Simulation summary

V_As–2H complex near the Al2O3/As-terminated In0.5Ga0.5As(001) interface, depth 1.1 Å in the In0.5Ga0.5As, upper As-terminated (001) face against Al2O3, interface 1; HSE06 (remark: one site in one model; one charge is only metastable; this method missed its lab check); +1/0 trap level above the In0.5Ga0.5As valence band edge: 0.94 eV; +1/-1 trap level above the In0.5Ga0.5As valence band edge: 0.83 eV; 0/-1 trap level above the In0.5Ga0.5As valence band edge: 0.73 eV
In vacancy near the interface of pseudomorphic In0.5Ga0.5As on InP(001), d = 8.1 Å from interface 1 into In0.5Ga0.5As, NN: 4 As; HISS (remark: one site in one model; the defect moves or rebonds away from this site; not converged with the cell's size; the same calculation in HSE06 missed its lab check); +3/+1 trap level above the In0.5Ga0.5As valence band edge: 0.25 eV; +1/-2 trap level above the In0.5Ga0.5As valence band edge: 0.60 eV